First-principles data

1. Al4GeSe3 [P-3m1]: DFT-r2SCAN ΔE_f -0.55 eV per atom
2. K6MgTa2(PO4)6 [R-3]: r2SCAN+rVV10 ΔE_f -2.68 eV per atom
3. CsTaS3 [P2_1]: r2SCAN+rVV10 ΔE_f -1.37 eV per atom
4. In18WN20 [Pmn21]: DFT-r2SCAN ΔE_f -0.10 eV per atom
5. La18InSn4VO36 [P3]: DFT-r2SCAN ΔE_f -3.16 eV per atom
6. Hf2SbN2 [Fddd]: DFT-r2SCAN ΔE_f -1.44 eV per atom
7. GaAlS3 [R3m]: r2SCAN+rVV10 ΔE_f -1.03 eV per atom
8. bismuth(III) oxide [P2_12_12]: r2SCANh ΔE_f -1.21 eV per atom; vs measured: Bi2O3 (monoclinic, P21/c): formation enthalpy -574 kJ/mol (298 K)
9. Li2MgV4B10F2 [R-3m]: DFT-r2SCAN ΔE_f -1.11 eV per atom
10. FeTi3O8 [Immm]: r2SCAN+U ΔE_f -2.76 eV per atom
11. Zr3S4 [Cmmm]: r2SCAN+rVV10 ΔE_f -1.84 eV per atom
12. CuNbO4 [P2/c]: DFT-r2SCAN ΔE_f -1.87 eV per atom
13. magnesium germanium phosphide [Pca2_1]: DFT-r2SCAN ΔE_f -0.40 eV per atom
14. SrSbF7 [P-1]: DFT-r2SCAN ΔE_f -3.12 eV per atom
15. SrAl4O6 [P-31c]: DFT-r2SCAN ΔE_f -3.02 eV per atom
16. LiPtBi [P6_3/mmc]: r2SCAN+rVV10 ΔE_f -0.43 eV per atom